Calculations on tetragonal TiTa2Ru3 (P4/mmm) with r2SCAN yield an interband ε2 (3 eV) of 30 and an interband ε2 (5 eV) of 17.
With r2SCAN, we obtain for tetragonal NiIrGaAl (P4mm) an interband ε2 (0.5 eV) of 52, an interband ε2 (0.75 eV) of 35, an interband ε2 (1 eV) of 21, an interband ε2 (1.25 eV) of 26, an interband ε2 (1.5 eV) of 23 and an interband ε2 (2 eV) of 9.7.
Calculations on orthorhombic ErPtGa (Pnma) with r2SCAN yield an interband ε2 (3 eV) of 11 and an interband ε2 (5 eV) of 7.4.
With r2SCAN, we obtain for orthorhombic Zr2Cu5Zn5 (Pmmm) an interband ε2 (3 eV) of 11 and an interband ε2 (5 eV) of 11.
With r2SCAN, we obtain for orthorhombic Au4Ga2Sn (Cmmm) an interband ε2 (3 eV) of 8.6 and an interband ε2 (5 eV) of 4.9.
Calculations on Ni3Sn-type lanthanum trialuminide (P63/mmc) with r2SCAN yield an interband ε2 (0.5 eV) of 31, an interband ε2 (0.75 eV) of 33, an interband ε2 (1 eV) of 41, an interband ε2 (1.25 eV) of 35, an interband ε2 (1.5 eV) of 38 and an interband ε2 (2 eV) of 30.
With r2SCAN, we obtain for orthorhombic Y2HfNiCu2Al3 (Amm2) an interband ε2 (3 eV) of 13 and an interband ε2 (5 eV) of 8.6.
Calculations on CuGe2SiP4 (I-42m) with r2SCAN yield an interband ε2 (0.5 eV) of 18, an interband ε2 (0.75 eV) of 17, an interband ε2 (1 eV) of 7.1, an interband ε2 (1.25 eV) of 2.5, an interband ε2 (1.5 eV) of 3.3 and an interband ε2 (2 eV) of 5.8.
With r²SCAN+rVV10, we obtain for monoclinic Ca5Au2Sb5 (C2/m) an interband ε2 (0.5 eV) of 5.1, an interband ε2 (0.75 eV) of 7.8, an interband ε2 (1 eV) of 12, an interband ε2 (1.25 eV) of 17, an interband ε2 (1.5 eV) of 17 and an interband ε2 (2 eV) of 13.
Calculations on Pt2CuZn (Fm-3m) with r2SCAN yield an interband ε2 (3 eV) of 11 and an interband ε2 (5 eV) of 6.9.
Calculations on tetragonal Y2Ru5SnB2 (P4/mbm) with r2SCAN yield an interband ε2 (0.5 eV) of 67, an interband ε2 (0.75 eV) of 50, an interband ε2 (1 eV) of 27, an interband ε2 (1.25 eV) of 20, an interband ε2 (1.5 eV) of 17 and an interband ε2 (2 eV) of 13.
Calculations on hexagonal ScZrPt4Ga2 (P-6m2) with r2SCAN yield an interband ε2 (3 eV) of 18 and an interband ε2 (5 eV) of 10.